First-principles data

a cubic GaP(110)/orthorhombic Zn2PN3(100) stack was studied in r2SCAN+rVV10 with HSE06 band edges, where its hole barrier from GaP into Zn2PN3 equals 1.11 eV and its electron barrier from Zn2PN3 into GaP equals -0.888 eV. Within r2SCAN+rVV10 with HSE06 band edges, P4/nmm CaHI(001) on Fd-3m Si(100), fit 3 is found to have a hole barrier from CaHI into Si of -1.68 eV and an electron barrier from Si into CaHI of 1.12 eV.